We ran DFT-HSE06 on Mg$_{3}$S$_{2}$Se$_{2}$Te$_{2}$Zn$_{3}$ (space group Cm, no. 8) and found that its volume per atom is 25.6 Å³/atom. When HgS$_{5}$Sn$_{4}$ (space group R$\bar{3}$m, no. 166) is calculated with MACE-MPA-0 (machine-learned potential), the volume per atom is 24.2 Å³/atom. We ran optB88-vdW on LaPRh (space group I4$_{1}$md, no. 109) and found that its volume per atom is 20.7 Å³/atom. When In5As3SO2 (space group Pmm2) is calculated with SevenNet-l3i5 (machine-learned potential), the volume per atom is 27.3 Å³/atom.